Simulation summary

At the a collision-limit estimate on ωB97M(2)//PBE0-D3(BJ) level, the gas-phase reaction WF4(OH)2 → WF3(OH)2 + F (remark: not checked against measurements) shows a log10 of an upper bound on the high-pressure rate constant in s⁻¹ (200 °C) of -32.7, a log10 of an upper bound on the high-pressure rate constant in s⁻¹ (300 °C) of -24.0 and a log10 of an upper bound on the high-pressure rate constant in s⁻¹ (400 °C) of -18.0.

According to rev-vdW-DF2, one K atom on free-standing pristine monolayer 1H-TaS2 (remark: the same calculation in r2SCAN+rVV10 missed its lab check) has a binding energy (at its deepest site, against the free atom, positive if bound) of 3.41 eV, an energy relative to the free atom (at the transition state for passing through) of 4.62 eV, an energy relative to bulk K (at its deepest site) of -2.57 eV and an energy relative to bulk K (at the transition state for passing through) of 5.45 eV.

At the rev-vdW-DF2 with HSE06 band edges level, a Be-for-Zn substitution in indium gallium zinc oxide in R3m (μ$_i$ = μ$_i$(pure element) for every species) (remark: not checked against measurements) shows a formation energy with Fermi level in mid gap of -2.09 eV and a most stable charge with Fermi level in mid gap of 0.00 e.

According to ωB97M-V/SMD//B3LYP-D4, the aqueous cleavage of the Ga-N bond of Ga(OH)2(H2O)-NHGa(OH)2(H2O) (a cluster model of GaN) by H2O2 (keeping its O-O bond) (microsolvated by 3 extra waters, 1 mol/L etchant, metal binds the entering ligand first) (remark: this method missed its lab check; the change with temperature is unreliable; the metal has fewer neighbors than in many solids, so may react far more easily than its film; the metal may hold too few waters; ωB97M-V's barriers on metals are below measured ones; forms with a further bridge, which can be much lower, were left out) has a Gibbs energy barrier at 80 °C (largest rise from the reactants or any minimum reached first) of 76.2 kJ/mol and a log10 of the Eyring rate per bond in s⁻¹ (80 °C, 1 mol/L of etchant) of 1.6.

According to DD-RSH-CAM, a Zn-for-In substitution in indium nitride (remark: this method missed its lab check) has a highest stable charge of 0.00 e and a lowest stable charge of -1 e.

According to PBEsol + Landauer transport, interstitial B at the θ-CuAl$_2$ (101)[010] symmetric tilt grain boundary (solute concentration per unit boundary area: 1.08 nm⁻²) (remark: the same calculation in r2SCAN missed its lab check on pure metals' clean boundaries; a lower structure of the clean boundary exists; may not be converged) has a specific resistance added to the clean boundary's of 0.054 fΩ m², a specific resistance of 0.691 fΩ m², a mean electron reflection probability of 41.1 % and a Landauer conductance per area of 0.5952 ×10¹⁵ S/m².

At the HSE06 hybrid DFT level, an interstitial O2 molecule in amorphous In-Ga-Zn oxide (In:Ga:Zn = 5:1:3) (remark: a learned potential made the glass; not checked against measurements, and a related check on crystals missed; the sites that gave a value needn't be typical) shows a standard deviation over sites beside voids of the effective correlation energy U of 0.24 eV.

At the ωB97M-V//ωB97X-D3(BJ) level, gaseous WF(OH) (name: fluoro(hydroxo)tungsten) (remark: a ground state's spin is unsure) shows a W 6s share of the orbital emptied by vertical ionization of 67 %, a W 5d share of the orbital emptied by vertical ionization of 32 % and a root-mean-square radius of the orbital emptied by vertical ionization of 1.7 Å.

According to optB88-vdW//rev-vdW-DF2, CH$_3$CH$_2$CH$_2$CH$_3$ surface species on a NbSi$_2$(10-12) slab with silicon termination (remark: the same calculation in rev-vdW-DF2 missed its lab check on binding energies) has a harmonic free energy of adsorption at 10 Pa (200 °C) of 0.61 eV, a harmonic free energy of adsorption at 10 Pa (300 °C) of 0.83 eV and a harmonic free energy of adsorption at 10 Pa (400 °C) of 1.05 eV.

According to HSE06 on r2SCAN geometries, an In atom (bonded to 5 O and 1 H; to 5 O without the defect; 2.34 Å from the defect) at an O vacancy holding two H (charge 0; as two H on metals; the missing O was bonded to 3 In; nearest metals In at 2.0 Å, In at 2.1 Å, In at 2.3 Å, In at 2.8 Å and In at 3.3 Å) in amorphous oxide of In and Zn in the atomic ratio 5:1 (remark: such values missed their lab check, which had only other elements; a learned potential made the glass) has a quadrupole coupling C_Q of ¹¹⁵In of 253 MHz.

According to detailed balance with unit sticking on optB88-vdW//rev-vdW-DF2, cyclo-C(CH$_2$CH$_3$)(SiCl$_3$)CHCHCHCH_ads at the Ni/Si-terminated NiSi(111) surface (remark: the same calculation in rev-vdW-DF2 missed its lab check on binding energies) has a log10 of the desorption rate constant in s⁻¹ (200 °C) of 1.8, a log10 of the desorption rate constant in s⁻¹ (300 °C) of 5.0 and a log10 of the desorption rate constant in s⁻¹ (400 °C) of 7.2.

At the scalar-relativistic r2SCAN level, an isolated pair of neutral Pd and I atoms (lowest electronic state found, spin-unrestricted) shows an expectation value of S² (0.8 Å apart) of 0.76, an expectation value of S² (0.9 Å apart) of 0.75, an expectation value of S² (1 Å apart) of 0.75, an expectation value of S² (1.1 Å apart) of 0.75, an expectation value of S² (1.2 Å apart) of 0.76 and an expectation value of S² (1.3 Å apart) of 0.76.

At the HSE06 ΔSCF on r2SCAN+rVV10 geometries level, a C atom (in C6H18HfN3; bonded to 3 H and N; one of 6 alike) of the adsorbed product of the step O-H* + Hf(NMe2)4 → O-Hf(NMe2)3* + HNMe2 on AlN(10-10) slab with each top Al terminated by a single OH and each top N by a single H (1.08 nm⁻² coverage) (remark: its lab check passed, but had no case like this; the surface is metastable, as it has a lower form; the product may have lower forms) shows a core-level C 1s binding energy (from the vacuum level of the adsorbate-free surface, calibrated to one measured line) of 289.84 eV.

According to r2SCAN+rVV10, hydrogen adatom on a clean gold (111) surface (adsorbate density 0.86 nm^-2) (remark: this method missed its lab check; the real surface's reconstruction is left out) has an adsorption energy (negative if bound) of -2.26 eV and an adsorption energy (against half a free H2 molecule) of 0.07 eV.

At the DFT-LDA level, Ti:Hf$_{0.5}$Zr$_{0.5}$O$_2$ in the antipolar Pbca phase, 6.25 cation% Ti (in-plane lattice fixed to the polar phase's (001) plane at -2% biaxial strain, most stable orientation of this phase, one Hf$_{15}$Zr$_{15}$Ti$_2$O$_{64}$ special quasirandom structure) (remark: not checked against measurements) shows a shortest edge of the pseudocubic cell of 4.876 Å, a middle edge of the pseudocubic cell of 5.082 Å and a longest edge of the pseudocubic cell of 5.180 Å.

According to transition-state theory on HSE06-D3(BJ)//r2SCAN+rVV10, the reaction O-H* + MoCl5 → O-MoCl4* + HCl at a full inhibitor layer of (dimethylamino)trimethylsilane (bound by SiMe3(NMe2) + H* → SiC3H9* + C2H7N; 2.7 per nm²) on amorphous WO3 with 4.1 OH per nm² (a model of tungsten's native oxide) (1.46 nm² cell, gas at 10 Pa) (remark: not checked against measurements; a product has no bond to the surface, and might desorb; a surface atom is drawn up, over an unknown barrier; from a constrained structure, not a true saddle; its electronic state is in doubt; may be too low, as electrons probably enter the slab's coarsely sampled conduction band; one patch of a glass that a learned potential made; the true top may be higher; with estimated vibrations) has a log10 of the net rate per site in s⁻¹, ignoring competing reactions (250 °C) of -20.2, a log10 of the net rate per site in s⁻¹, ignoring competing reactions (400 °C) of -15.7 and a log10 of the net rate per site in s⁻¹, ignoring competing reactions (550 °C) of -12.9.

At the PBEsol on r2SCAN+rVV10 geometries level, an interstitial O at the 180° domain wall on (010) in polar orthorhombic (Pca21) HfO2 (wall without tetragonal-mode reversal or polar-layer shift, one q = -2 defect per 53 Å² of wall, located at (0, 0, 0.5) in the non-polar parent cell) (remark: not checked against measurements; the defect partly reverses its neighbours; the defect changes its form as the wall passes; uncorrected for its images' field, which can attract the wall) shows a size of its energy difference between the two domains of 0.001 eV.

At the HSE06 on r2SCAN+rVV10 geometries level, polar orthorhombic (Pca21) HfO2 with Ti on 6.25% of the cation sites ((111) film at -1% biaxial strain, one quasi-random Hf30Ti2O64 cell) (remark: not checked against measurements) shows a calculated band gap (counting any defect levels) of 4.7 eV.

At the harmonic transition-state theory on rev-vdW-DF2 level, the reaction Ru(acac)2* + H* → Ru(acac)* + Hacac* on Al-terminated RuAl(100) (Hacac: acetylacetone (enol), acac: acetylacetonate) (remark: this method missed its lab check on barriers; only an estimate, as no saddle converged) shows a log10 of the forward rate constant in s⁻¹ (200 °C, per site at unit coverages) of -12.9, a log10 of the forward rate constant in s⁻¹ (300 °C, per site at unit coverages) of -8.4, a log10 of the forward rate constant in s⁻¹ (400 °C, per site at unit coverages) of -5.3 and a log10 of the backward rate constant in s⁻¹ (300 °C, per site at unit coverages) of -3.0.

At the B2GP-PLYP-D3(BJ)//ωB97X-D3(BJ) level, the gas-phase dissociative ionization e⁻ + Ir(PF3)3 → Ir(PF3)2 + PF3⁺ + 2 e⁻ (remark: not checked against measurements) shows a thermochemical threshold energy at 0 K of 13.24 eV.

According to transition-state theory on r2SCAN+rVV10, one CO molecule in densified a-SiO$_2$ (single-cell bottleneck in a ring containing 7 silicon and 7 oxygen atoms, center-to-nearest-atom distance 2.03 Å in the pristine glass, closest approach 2.41 Å between C and O) (remark: not checked against measurements; the glass is a bond-switching model; uncertain by an order of magnitude or more; a real film may be far more permeable) has a log10 of the permeability in mol/(m s Pa) (that cell's, dilute gas, 25 °C) of -48.0, a log10 of the permeability in mol/(m s Pa) (that cell's, dilute gas, 200 °C) of -36.2, a log10 of the permeability in mol/(m s Pa) (that cell's, dilute gas, 400 °C) of -30.1 and a log10 of the permeability in mol/(m s Pa) (that cell's, dilute gas, 900 °C) of -23.9.

At the r2SCAN on r2SCAN+rVV10 geometries level, a C atom (bonded to 3 H and In, and to Mo of the surface) of intact adsorbed InMe3 on adsorbate-free Mo(110) (0.89 nm⁻² coverage) (remark: partly dissociated, with a bond stretched by over 18%; at best metastable, as a reacted form is lower) shows a Bader charge of C (ground state) of -0.49 e, a Bader charge of C (with the core hole, counting its charge) of -1.25 e and an adsorbate's gain of Bader electrons with the core hole (which overstates the charge transfer) of 0.64.

At the rev-vdW-DF2 level, NiAl(110) slab with Al/Ni termination and an Al(CH$_3$) adsorbate layer (lateral cell area: 0.94 nm²) shows a work function (7.5 per nm²) of 4.16 eV, a mean Bader charge per adsorbate (7.5 per nm²) of 0.91 e, a work function (8.5 per nm²) of 4.17 eV, a mean Bader charge per adsorbate (8.5 per nm²) of 0.93 e, a work function (9.6 per nm²) of 4.21 eV and a mean Bader charge per adsorbate (9.6 per nm²) of 0.76 e.

At the r2SCAN-D4//ωB97X-D3(BJ) level, the gas-phase dissociative ionization e⁻ + SiF3(NMe2) → SiF2(NMe2)⁺ + F + 2 e⁻ (remark: not checked against measurements) shows a thermochemical threshold energy at 0 K of 14.01 eV.

At the transition-state theory on optB88-vdW//r2SCAN+rVV10 level, the reaction N-H* + Mo(NMe2)4 → N-Mo(NMe2)3* + HNMe2 (Mo(NMe2)4 = tetrakis(dimethylamido)molybdenum) on amorphous Si$_3$N$_4$ with 4.3×10¹⁴ cm⁻² NH$_2$ and 4.3×10¹⁴ cm⁻² NH (1.16 nm² surface unit cell, gas-phase pressure of 10 Pa) (remark: r2SCAN+rVV10 missed its lab check on sticking probabilities; its edge-sharing tetrahedra may be unusually reactive; one patch of a glass that a learned potential made; the slab has a lower form) shows a log10 of the reaction probability per collision (250 °C) of -4.2.

At the transition-state theory with Eckart tunneling on ωB97M-V//ωB97X-D3(BJ) level, the gas-phase formation of In(SiH$_3$)(CH$_3$)$_2$ and CH$_4$ from In(CH$_3$)$_3$ and SiH$_4$ by silylation (remark: not checked against measurements) shows a log10 of the rate constant in cm³ molecule⁻¹ s⁻¹ (100 °C, high-pressure limit) of -34.4, a log10 of the rate constant in cm³ molecule⁻¹ s⁻¹ (200 °C, high-pressure limit) of -30.0, a log10 of the rate constant in cm³ molecule⁻¹ s⁻¹ (300 °C, high-pressure limit) of -27.1 and a log10 of the rate constant in cm³ molecule⁻¹ s⁻¹ (400 °C, high-pressure limit) of -24.9.

According to HSE06 on r2SCAN+rVV10 geometries, Li-V co-doped wurtzite AlN with 4.17% Li and 4.17% V on the cation sites (stress-free, single Al$_{44}$Li$_2$V$_2$N$_{48}$ special quasirandom structure, lowest-barrier path found without constraints for polarization reversal in 48 formula units) (remark: not checked against measurements) has a switching barrier of 78.9 meV per formula unit.

At the r2SCAN + a Boltzmann size-effect model level, TaPd$_2$ in Immm (grain-boundary-free, perfectly rough surfaces (p = 0), orientationally averaged) (remark: not checked against measurements; its bulk resistivity comes from a calculation that missed its lab check) shows a square-wire resistivity at 295 K (5 nm wide) of 45.4 μΩ cm, a square-wire resistivity at 295 K (10 nm wide) of 32.0 μΩ cm, a square-wire resistivity at 295 K (20 nm wide) of 25.1 μΩ cm and a square-wire resistivity at 295 K (50 nm wide) of 20.9 μΩ cm.

According to RPBE//rev-vdW-DF2, the reaction RuO(dmbd)* → RuO* + dmbd* on Ru(0001) (dmbd: 2,3-dimethylbutadiene) (remark: the barrier may be too low, as DFT didn't follow the whole path; DFT didn't follow the whole path; an earlier saddle may be higher) has an activation barrier from the adsorbed reactant of 1.47 eV.

According to PBE0-D3(BJ)//ωB97X-D3(BJ), the gas-phase ion-pair formation e⁻ + nPrCHO → CH2CH2CHO⁺ (much stretched) + CH3⁻ + e⁻ (parent molecule: butanal) (remark: not checked against measurements; DFT may falsely share the charge between the ion's pieces) has a thermochemical threshold energy at 0 K of 11.99 eV.

According to RPBE, ceria in Fm-3m (fluorite, sheared on the (001) plane in the [110] direction, all other stresses relaxed to zero) (remark: the same calculation in r2SCAN missed its lab check; in r2SCAN an instability sets in before the peak) has an ideal shear strength (first peak of the true stress) of 6.60 GPa.

According to r2SCAN+rVV10, the etch step Cl2(g) → Cl (on 1 Ga and 1 N) + Cl (on 1 Ga) (Cl2 breaking its Cl-Cl bond) on adsorbate-free GaN(10-10) (A = 0.99 nm² per surface cell) (remark: not checked against measurements) has an adsorption energy before reaction (negative if bound) of -0.91 eV and a reaction energy (from the separated reactants to the product) of -2.52 eV.